Calculated properties

- BaCuAlSi2 in I-4m2, +1.6% uniaxial strain along [001]: DFT-LDA wavenumber of the lowest-lying optical phonon at the Brillouin zone centre (negative if imaginary) 38.69 1/cm
- Ta3Si4 in I4/mmm: PET-OMat-S (machine-learned potential) wavenumber of the lowest-lying optical phonon at the Brillouin zone centre (negative if imaginary) 93.47 1/cm
- Cr4N in #65: HISS (remark: doubtful: it relaxed to a cell whose proportions differ from the given one's by over 8%) wavenumber of the lowest-lying optical phonon at the Brillouin zone centre (negative if imaginary) -113.0 1/cm
- AgCuIn2Se4 in #82, under +4.5% shear between [001] and [100]: DFT-LDA wavenumber of the lowest-lying optical phonon at the Brillouin zone centre (negative if imaginary) 41.10 1/cm
- Cd7S4Te3 in R3m: r2SCAN meta-GGA wavenumber of the lowest-lying optical phonon at the Brillouin zone centre (negative if imaginary) 17.85 1/cm, orientation-averaged phonon thermal conductivity at 300 K 2.971 W m-1 K-1, κL perpendicular to c at 300 K 3.347 W m-1 K-1, κL along the c axis at 300 K 2.219 W m-1 K-1, mean κ_lat of the monoisotopic crystal at T = 300 K 3.021 W m-1 K-1
- ordered Mg0.25Cd0.75S0.5Se0.5 in #160, at 3 gigapascals: DFT (PBEsol) wavenumber of the lowest-lying optical phonon at the Brillouin zone centre (negative if imaginary) 23.73 1/cm
- MoN2F4 in #2, at 1 gigapascals: r2SCAN+rVV10 wavenumber of the lowest-lying optical phonon at the Brillouin zone centre (negative if imaginary) 35.11 1/cm
- Y4Bi3Sb in #65: DFT (PBEsol) wavenumber of the lowest-lying optical phonon at the Brillouin zone centre (negative if imaginary) 51.74 1/cm
- Mg4RhAg in #123, at 4.5 gigapascals: PET-OMAD-S (machine-learned potential) wavenumber of the lowest-lying optical phonon at the Brillouin zone centre (negative if imaginary) 77.12 1/cm
- HfZr2Co3Zn3In3 in #44, under biaxial strain of +1.5% in the (001) plane, other dimensions fixed: PET-MAD-S 1.6 (machine-learned potential) wavenumber of the lowest-lying optical phonon at the Brillouin zone centre (negative if imaginary) 47.89 1/cm
- RbTaF3 in #221, biaxially strained by -2.25% in the (001) plane: HSE06 hybrid DFT wavenumber of the lowest-lying optical phonon at the Brillouin zone centre (negative if imaginary) 66.93 1/cm
- ordered Mg0.5Zn0.5O in #122: r2SCAN meta-GGA wavenumber of the lowest-lying optical phonon at the Brillouin zone centre (negative if imaginary) 155.2 1/cm, orientation-averaged phonon thermal conductivity at 300 K 29.63 W m-1 K-1, κL perpendicular to c at 300 K 28.90 W m-1 K-1, κL along the c axis at 300 K 31.08 W m-1 K-1, mean κ_lat of the monoisotopic crystal at T = 300 K 31.44 W m-1 K-1